First-principles data

* elemental silicon-I, N(Si)–F(i) center, ground-state configuration in each charge state: DD-r2SCAN lowest principal value of the elastic dipole (positive if it expands the crystal) (charge 0) -17.0 eV, middle principal value of the elastic dipole (positive if it expands the crystal) (charge 0) -15.3 eV, highest principal value of the elastic dipole (positive if it expands the crystal) (charge 0) 14.5 eV
* m-hafnium(IV) oxide, Co(i) center, ground-state configuration in each charge state: HSE (remark: the supercell may bias an open shell's anisotropy; not checked against measurements) lowest principal value of the elastic dipole (positive if it expands the crystal) (charge +2, Fermi level at the valence band top) 1.0 eV, middle principal value of the elastic dipole (positive if it expands the crystal) (charge +2, Fermi level at the valence band top) 7.9 eV, highest principal value of the elastic dipole (positive if it expands the crystal) (charge +2, Fermi level at the valence band top) 13.1 eV
* disilicon dinitride oxide (Cmc21, #36), O(N)–V(N) center, ground-state configuration in each charge state: r²SCAN (remark: not checked against measurements) lowest principal value of the elastic dipole (positive if it expands the crystal) (charge -2, Fermi level at the valence band top) -11.3 eV, middle principal value of the elastic dipole (positive if it expands the crystal) (charge -2, Fermi level at the valence band top) 8.4 eV, highest principal value of the elastic dipole (positive if it expands the crystal) (charge -2, Fermi level at the valence band top) 24.6 eV
* indium gallium zinc oxide (P2/m, #10), Mg(Zn)–O(i) center, cation-ordered supercell, global-minimum configuration found per charge state: DD-r2SCAN (remark: the supercell may bias an open shell's anisotropy; not checked against measurements) lowest principal value of the elastic dipole (positive if it expands the crystal) (charge +1, Fermi level at the valence band top) 9.2 eV, middle principal value of the elastic dipole (positive if it expands the crystal) (charge +1, Fermi level at the valence band top) 9.6 eV, highest principal value of the elastic dipole (positive if it expands the crystal) (charge +1, Fermi level at the valence band top) 15.0 eV
* rhombohedral perovskite lanthanum aluminium oxide, Mg(Al) center, ground-state configuration in each charge state: HSEsol (remark: rough, as the host's stress is far from linear; the supercell may bias an open shell's anisotropy; not checked against measurements) lowest principal value of the elastic dipole (positive if it expands the crystal) (charge 0) 2.9 eV, middle principal value of the elastic dipole (positive if it expands the crystal) (charge 0) 11.8 eV, highest principal value of the elastic dipole (positive if it expands the crystal) (charge 0) 13.5 eV
* β-trisilicon tetranitride, Mg(Si) center, ground-state configuration in each charge state: DD-r2SCAN (remark: the supercell may bias an open shell's anisotropy; not checked against measurements) lowest principal value of the elastic dipole (positive if it expands the crystal) (charge -1, Fermi level at the valence band top) 12.6 eV, middle principal value of the elastic dipole (positive if it expands the crystal) (charge -1, Fermi level at the valence band top) 16.4 eV, highest principal value of the elastic dipole (positive if it expands the crystal) (charge -1, Fermi level at the valence band top) 20.5 eV
* wurtzite ZnO (P63mc), vacancy of Zn, in its lowest form at each charge: HSE (remark: not checked against measurements) lowest principal value of the elastic dipole (positive if it expands the crystal) (charge 0) 3.7 eV, middle principal value of the elastic dipole (positive if it expands the crystal) (charge 0) 4.5 eV, highest principal value of the elastic dipole (positive if it expands the crystal) (charge 0) 4.6 eV
* α-wolfram, Cu(W)–V(W) center, in the lowest-energy configuration along its migration path: r²SCAN (remark: the same calculation in PBEsol missed its lab check) lowest principal value of the elastic dipole (positive if it expands the crystal) -18.0 eV, middle principal value of the elastic dipole (positive if it expands the crystal) -16.5 eV, highest principal value of the elastic dipole (positive if it expands the crystal) -16.5 eV
* β-Ga2O3 (C2/m), Mg on Ga's site next to a vacancy of O, in its lowest form at each charge: r²SCAN (remark: not checked against measurements) lowest principal value of the elastic dipole (positive if it expands the crystal) (charge +1, Fermi level at the valence band top) 4.4 eV, middle principal value of the elastic dipole (positive if it expands the crystal) (charge +1, Fermi level at the valence band top) 8.7 eV, highest principal value of the elastic dipole (positive if it expands the crystal) (charge +1, Fermi level at the valence band top) 11.2 eV
* α-quartz silicon(IV) oxide, B(Si)–V(O) center, ground-state configuration in each charge state: r²SCAN (remark: not checked against measurements) lowest principal value of the elastic dipole (positive if it expands the crystal) (charge +1, Fermi level at the valence band top) -6.8 eV, middle principal value of the elastic dipole (positive if it expands the crystal) (charge +1, Fermi level at the valence band top) -2.8 eV, highest principal value of the elastic dipole (positive if it expands the crystal) (charge +1, Fermi level at the valence band top) 3.7 eV
* A-type lanthanum sesquioxide, Al(La)–V(O) center, ground-state configuration in each charge state: r²SCAN (remark: the supercell may bias an open shell's anisotropy; not checked against measurements) lowest principal value of the elastic dipole (positive if it expands the crystal) (charge +1, Fermi level at the valence band top) -11.7 eV, middle principal value of the elastic dipole (positive if it expands the crystal) (charge +1, Fermi level at the valence band top) -8.0 eV, highest principal value of the elastic dipole (positive if it expands the crystal) (charge +1, Fermi level at the valence band top) 2.5 eV
* hcp Co (P63/mmc), Cr on Co's site: GGA-PBEsol (remark: the same calculation in RPBE missed its lab check) lowest principal value of the elastic dipole (positive if it expands the crystal) -2.1 eV, middle principal value of the elastic dipole (positive if it expands the crystal) 0.0 eV, highest principal value of the elastic dipole (positive if it expands the crystal) 0.0 eV
* tetragonal germanium(IV) oxide, Zn(Ge) center, ground-state configuration in each charge state: HSEsol (remark: not checked against measurements) lowest principal value of the elastic dipole (positive if it expands the crystal) (charge -2, Fermi level at the valence band top) 7.9 eV, middle principal value of the elastic dipole (positive if it expands the crystal) (charge -2, Fermi level at the valence band top) 13.7 eV, highest principal value of the elastic dipole (positive if it expands the crystal) (charge -2, Fermi level at the valence band top) 16.5 eV
* diamond-cubic germanium, H(i) center, ground-state configuration in each charge state: HSE lowest principal value of the elastic dipole (positive if it expands the crystal) (charge +1, Fermi level at the valence band top) 4.2 eV, middle principal value of the elastic dipole (positive if it expands the crystal) (charge +1, Fermi level at the valence band top) 4.2 eV, highest principal value of the elastic dipole (positive if it expands the crystal) (charge +1, Fermi level at the valence band top) 8.4 eV
* α-aluminum(III) oxide (R-3c, #167), Mg(Al)–V(O) center, ground-state configuration in each charge state: r²SCAN (remark: not checked against measurements) lowest principal value of the elastic dipole (positive if it expands the crystal) (charge +1, Fermi level at the valence band top) 3.8 eV, middle principal value of the elastic dipole (positive if it expands the crystal) (charge +1, Fermi level at the valence band top) 8.5 eV, highest principal value of the elastic dipole (positive if it expands the crystal) (charge +1, Fermi level at the valence band top) 14.1 eV
* wurtzite gallium mononitride, Ta(Ga) center, ground-state configuration in each charge state: r²SCAN (remark: not checked against measurements) lowest principal value of the elastic dipole (positive if it expands the crystal) (charge +2, Fermi level at the valence band top) 2.7 eV, middle principal value of the elastic dipole (positive if it expands the crystal) (charge +2, Fermi level at the valence band top) 11.7 eV, highest principal value of the elastic dipole (positive if it expands the crystal) (charge +2, Fermi level at the valence band top) 11.7 eV
* zincblende gallium(III) antimonide, H(i) center, in the lowest-energy configuration along its migration path: r²SCAN (remark: a rival form or path lies close; not checked against measurements) lowest principal value of the elastic dipole (positive if it expands the crystal) (charge +1, Fermi level at the valence band top) 4.5 eV, middle principal value of the elastic dipole (positive if it expands the crystal) (charge +1, Fermi level at the valence band top) 4.5 eV, highest principal value of the elastic dipole (positive if it expands the crystal) (charge +1, Fermi level at the valence band top) 6.9 eV
* hafnium zirconate (Pc, #7), Cr(i) center, ordered alloy, lowest-energy configuration along the migration path: r²SCAN (remark: a rival form or path lies close; the supercell may bias an open shell's anisotropy; not checked against measurements) lowest principal value of the elastic dipole (positive if it expands the crystal) (charge +3, Fermi level at the valence band top) 15.4 eV, middle principal value of the elastic dipole (positive if it expands the crystal) (charge +3, Fermi level at the valence band top) 19.5 eV, highest principal value of the elastic dipole (positive if it expands the crystal) (charge +3, Fermi level at the valence band top) 40.2 eV
* B31 nickel monosilicide, Pt(Ni)–V(Ni) center, in the lowest-energy configuration along its migration path: RPBE (remark: a rival form or path lies close; not checked against measurements) lowest principal value of the elastic dipole (positive if it expands the crystal) 1.8 eV, middle principal value of the elastic dipole (positive if it expands the crystal) 2.7 eV, highest principal value of the elastic dipole (positive if it expands the crystal) 3.6 eV
* 4H-carborundum, C(Si)–O(C) center, ground-state configuration in each charge state: HSE (remark: not checked against measurements) lowest principal value of the elastic dipole (positive if it expands the crystal) (charge +1, Fermi level at the valence band top) -23.1 eV, middle principal value of the elastic dipole (positive if it expands the crystal) (charge +1, Fermi level at the valence band top) -17.1 eV, highest principal value of the elastic dipole (positive if it expands the crystal) (charge +1, Fermi level at the valence band top) 5.4 eV
* bixbyite diindium trioxide (Ia-3, #206), Al(In)–C(O) center, ground-state configuration in each charge state: DD-r2SCAN (remark: not checked against measurements) lowest principal value of the elastic dipole (positive if it expands the crystal) (charge +2, Fermi level at the valence band top) 0.4 eV, middle principal value of the elastic dipole (positive if it expands the crystal) (charge +2, Fermi level at the valence band top) 8.4 eV, highest principal value of the elastic dipole (positive if it expands the crystal) (charge +2, Fermi level at the valence band top) 18.1 eV
* wurtzite aluminium nitride (P63mc, #186), Zr(Al)–V(Al) center, ground-state configuration in each charge state: DD-r2SCAN (remark: not checked against measurements) lowest principal value of the elastic dipole (positive if it expands the crystal) (charge 0) 3.5 eV, middle principal value of the elastic dipole (positive if it expands the crystal) (charge 0) 20.5 eV, highest principal value of the elastic dipole (positive if it expands the crystal) (charge 0) 20.7 eV
* hcp Ru (P63/mmc), Si on Ru's site: GGA-PBEsol (remark: this method missed its lab check) lowest principal value of the elastic dipole (positive if it expands the crystal) -2.5 eV, middle principal value of the elastic dipole (positive if it expands the crystal) -2.5 eV, highest principal value of the elastic dipole (positive if it expands the crystal) -0.5 eV
* monoclinic zirconium(IV) oxide, F(O)–N(O) center, ground-state configuration in each charge state: DD-r2SCAN (remark: the supercell may bias an open shell's anisotropy; unreliable, as a carrier is only weakly bound; not checked against measurements) lowest principal value of the elastic dipole (positive if it expands the crystal) (charge -1, Fermi level at the valence band top) 2.5 eV, middle principal value of the elastic dipole (positive if it expands the crystal) (charge -1, Fermi level at the valence band top) 2.9 eV, highest principal value of the elastic dipole (positive if it expands the crystal) (charge -1, Fermi level at the valence band top) 10.0 eV
* B1 magnesium monoxide, Al(Mg)–H(i) center, ground-state configuration in each charge state: DD-r2SCAN (remark: the pair may not be bound; not checked against measurements) lowest principal value of the elastic dipole (positive if it expands the crystal) (charge +2, Fermi level at the valence band top) -1.4 eV, middle principal value of the elastic dipole (positive if it expands the crystal) (charge +2, Fermi level at the valence band top) 4.9 eV, highest principal value of the elastic dipole (positive if it expands the crystal) (charge +2, Fermi level at the valence band top) 4.9 eV
* WC-type tantalum(III) nitride, Ti(Ta) center: RPBE (remark: a doubtful electronic state; not checked against measurements) lowest principal value of the elastic dipole (positive if it expands the crystal) -4.7 eV, middle principal value of the elastic dipole (positive if it expands the crystal) -2.7 eV, highest principal value of the elastic dipole (positive if it expands the crystal) -2.7 eV
* CaF2-type cobalt disilicide, C(Si) center: r²SCAN (remark: not checked against measurements) lowest principal value of the elastic dipole (positive if it expands the crystal) -13.2 eV, middle principal value of the elastic dipole (positive if it expands the crystal) -13.2 eV, highest principal value of the elastic dipole (positive if it expands the crystal) 2.4 eV
* L12 Al3Sc (Pm-3m), Ru on Al's site: r²SCAN (remark: not checked against measurements) lowest principal value of the elastic dipole (positive if it expands the crystal) -1.8 eV, middle principal value of the elastic dipole (positive if it expands the crystal) -1.4 eV, highest principal value of the elastic dipole (positive if it expands the crystal) -1.4 eV
* carbon (Fd-3m, #227), Ga(C) center, ground-state configuration in each charge state: HSE lowest principal value of the elastic dipole (positive if it expands the crystal) (charge 0) 25.0 eV, middle principal value of the elastic dipole (positive if it expands the crystal) (charge 0) 34.6 eV, highest principal value of the elastic dipole (positive if it expands the crystal) (charge 0) 34.6 eV